We ran r2SCAN+rVV10 on the tetragonal In(001)/tetragonal CuAlS2(110) interface, lattice match 2 (remark: this method failed a lab check: work of separation) and found that its work of separation is 0.523 J/m².
When the rhombohedral Sb(0001)/tetragonal PbF4(001) interface is calculated with r2SCAN+rVV10 (remark: this method failed a lab check: work of separation), the work of separation is 2.77 J/m².